First-principles data

| compound | space group | system | functional | remark | highest spin moment of any atom [Bohr magnetons] |
|---|---|---|---|---|---|
| Mo3Ni2O8 | P63mc | Bi on the Ni site (6-fold site), on 1 of 4 sublattice sites | GGA-PBEsol | doubtful: the cells may differ in a second way, such as a distortion that only some of them made, so their differences needn't come from the stated change | 1.463 |
| Ca2FeN2 | C2/m | (0 0 1) face, 16.9 Å thick film | r²SCAN | not the ground state | 2.106 |